cubic Ba6SnS8 in Fm-3m was studied in hybrid DFT (HSE06) (remark: doubtful: it includes the strain energy of another functional's geometry), where its formation energy equals -1.90 eV per atom. Within DFT (r2SCAN), triclinic InGa2AsNSb in P1 is found to have a formation energy of -0.18 eV per atom. NbV2Ga3 in C2/m was studied in DFT (r2SCAN), where its formation energy equals -0.27 eV per atom. Within DFT (LDA), monoclinic Ga2B2AsP3 in Pm is found to have a formation energy of -0.19 eV per atom. Within DFT (r2SCAN), YAuSi in P63mc is found to have a formation energy of -0.93 eV per atom. tetragonal CsLi2VO4 in I-42m was studied in RPA@r2SCAN, where its formation energy equals -2.27 eV per atom. tetragonal Au2SnCuIn2 in P-4m2 was studied in SevenNet-l3i5 (machine-learned potential), where its formation energy equals -0.08 eV per atom. Within HSE06+D3(BJ), Y2SeO5 in Aem2 is found to have a formation energy of -2.73 eV per atom. Within DFT (LDA), Rh3In in P63/mmc is found to have a formation energy of -0.14 eV per atom. monoclinic Fr2Na3Br4Cl in C2/m was studied in DFT-PBEsol, where its formation energy equals -1.74 eV per atom. Within PET-OMAD-S (machine-learned potential), trigonal Cd2MgS2Te in P3m1 is found to have a formation energy of -0.73 eV per atom. Within vdW-DF-cx, trigonal Ca2Au2PSb in P3m1 (remark: doubtful: it includes the strain energy of another functional's geometry) is found to have a formation energy of -0.81 eV per atom. hexagonal NbNi2 in P6/mmm was studied in AM05, where its formation energy equals -0.16 eV per atom. Within DFT (r2SCAN), BaPBiO6 in P312 is found to have a formation energy of -1.92 eV per atom. rhombohedral Sn7Si3 in R3m was studied in DFT (r2SCAN), where its formation energy equals 0.12 eV per atom. Within RPA@PBEsol, cubic Fe3PdC in Pm-3m (remark: doubtful: it includes the strain energy of another functional's geometry) is found to have a formation energy of 0.03 eV per atom. triclinic K2Ag2Cd2SeS3 in P1 was studied in DFT (r2SCAN), where its formation energy equals -0.81 eV per atom. Within rVV10, triclinic CaPbCl2I2 in P-1 is found to have a formation energy of -1.73 eV per atom. rhombohedral ScLiO2 in R-3m was studied in DFT (LDA) (remark: doubtful: it includes the strain energy of another functional's geometry), where its formation energy equals -3.24 eV per atom. Within DFT-PBEsol, BeCd3Se2Te2 in Pmm2 is found to have a formation energy of -0.43 eV per atom. Zn3STe2 in Imm2 was studied in AM05, where its formation energy equals -0.48 eV per atom. tetragonal Pd3AuZn4 in P4/mmm was studied in DFT (r2SCAN), where its formation energy equals -0.50 eV per atom. Within SCAN, monoclinic Hg4SSe2Te in P2/m (remark: doubtful: it includes the strain energy of another functional's geometry) is found to have a formation energy of -0.01 eV per atom. tetragonal LaAuZn2Ge in I4mm was studied in vdW-DF-C09, where its formation energy equals -0.56 eV per atom.